DFT results

DFT-r2SCAN gives an O atom (bonded to 1 In and 2 Ga; 3.30 Å from the defect) at an O vacancy (charge 0; the missing O was bonded to 2 In and 1 Ga; nearest metals Ga at 1.6 Å, In at 1.9 Å, In at 2.6 Å, Ga at 3.1 Å and In at 3.6 Å) in a-In-Ga-O (cation ratio In:Ga = 2:1) (remark: such values missed their lab check; a learned potential made the glass) a ¹⁷O quadrupolar coupling constant C_Q of 4.98 MHz and an electric field gradient asymmetry parameter of 0.67.

LAK on r2SCAN geometries gives an O atom (of a hydroxyl; neighbours Ga at 1.98 Å (which has 4 O), In at 2.17 Å (6 O); H at 0.978 Å; 0.98 Å from the defect) at interstitial H (charge -1; as a hydroxyl; nearest metals Ga at 2.4 Å, In at 2.5 Å, In at 2.8 Å, In at 3.0 Å and In at 3.6 Å) in amorphous oxide with a metal composition of In:Ga:Zn = 3:2:1 (remark: such values missed their lab check; a learned potential made the glass; it may ionize in a larger cell; metals trap two of the electrons, and in HSE06 such forms are almost never as stable as charge +1; the sign means little, as η is near 1) a ¹⁷O quadrupolar coupling constant C_Q of 6.00 MHz and an electric field gradient asymmetry parameter of 0.98.

DFT-r2SCAN gives an O atom (bonded to 2 Ga and 1 Zn; 2.66 Å from the defect) at an O vacancy holding one H (charge +1; as H on metal; the missing O was bonded to 2 Ga and 2 Zn; nearest metals Ga at 2.2 Å, Zn at 2.4 Å, Ga at 2.4 Å, Zn at 2.6 Å and Ga at 3.5 Å) in amorphous Ga-Zn oxide (Ga:Zn = 2:1) (remark: such values missed their lab check; a learned potential made the glass) a ¹⁷O quadrupolar coupling constant C_Q of 5.54 MHz and an electric field gradient asymmetry parameter of 0.25.

HSE06 on r2SCAN geometries gives an O atom (bonded to 2 In and 2 Ga; to 2 In and 1 Ga without the defect; 2.64 Å from the defect) at an O vacancy holding two H (charge +2; as one H on metal and a hydroxyl; the missing O was bonded to 3 Ga; nearest metals Ga at 2.0 Å, Ga at 2.1 Å, Ga at 2.3 Å, Ga at 2.8 Å and Ga at 3.1 Å) in a-In-Ga-O (cation ratio In:Ga = 1:2) (remark: such values missed their lab check; a learned potential made the glass) a ¹⁷O quadrupolar coupling constant C_Q of 3.87 MHz.

LAK on r2SCAN geometries predicts that an O atom (bonded to 3 Ga; 3.49 Å from the defect) at an O vacancy with one H 4.1 Å away (charge +1; as H on metal; the missing O was bonded to 3 Ga; the metals nearest to the vacant site are Ga at 2.2 Å, Ga at 2.6 Å, Ga at 2.9 Å, Ga at 3.1 Å and Ga at 3.1 Å) in a-In-Ga-O (cation ratio In:Ga = 1:5) (remark: such values missed their lab check; a learned potential made the glass) has a ¹⁷O quadrupolar coupling constant C_Q of 6.07 MHz.